DFT results

1. NaBa7Bi3Se3 [R3]: r2SCAN ρ_calc 5.61 g/cm^3, energy relative to competing phases 67 meV per atom, cohesive energy E_c 3.71 eV/atom